Calculated properties

1. In4AlN5 (I-4m2): DFT (LDA) (remark: doubtful: the gap is so narrow that the bands may be inverted) electron band mass 0.05 m_e
2. KLiZnSe2 (I-4m2): DFT-PBEsol electron band mass 0.19 m_e
3. PbCaS2 (R-3m): WC electron band mass 0.26 m_e
4. lithium aluminum diselenide (P-3m1): r2SCAN+D3(BJ) electron band mass 0.36 m_e
5. Ba2SrCaO8 (Immm): DFT-PBEsol electron band mass 0.66 m_e
6. BeGePAs (I212121): DFT-PBEsol electron band mass 0.31 m_e
7. Sb4S3SeTe2 (R3m): r2SCAN+D3(BJ) (remark: doubtful: the gap is so narrow that the bands may be inverted) electron band mass 0.68 m_e
8. NaAlS2 (C2): DFT (r2SCAN) electron band mass 0.44 m_e
9. Na2Mg2AsBi (P4mm): hybrid DFT (HSE06) electron band mass 0.10 m_e
10. In2ScAlO6 (R-3): r2SCAN+rVV10 electron band mass 0.35 m_e
11. Sr2YBiO6 (C2/m): AM05 electron band mass 0.51 m_e
12. MgZnHfTiN4 (P2/m): LDA (VWN) electron band mass 0.49 m_e
13. Rb3K3OTe2 (Fmm2): DFT (r2SCAN) electron band mass 0.33 m_e
14. PbAg2Se2 (P-3m1): DFT (r2SCAN) electron band mass 0.15 m_e
15. Cs5CuSbAs (R3m): r2SCAN+D3(BJ)-ATM electron band mass 0.46 m_e
16. CsRb5C2O6F2 (Pm): DFT-PBEsol electron band mass 0.53 m_e